Computed values

r2SCAN meta-GGA gives Mg<sub>2</sub>Ga<sub>2</sub>O<sub>5</sub> (P6<sub>3</sub>/mmc) a median energy of optical transitions of 10.10 eV.
DFT (PBEsol) gives CsKTeF<sub>6</sub> (P312) ([0001], [11-20] shear strain component = +1.2%) a median energy of optical transitions of 8.436 eV, a strain energy E<sub>s</sub> of 0.082 meV atom⁻¹ and a tangential stress of 0.092 GPa.
TM gives TlGaCl<sub>6</sub> (C2) a median energy of optical transitions of 7.976 eV.
HSE06 hybrid DFT predicts that BaYbCu2Se2F2 (P4mm) (on the lattice of BaEuCu2Se2F2) has a median energy of optical transitions of 6.601 eV.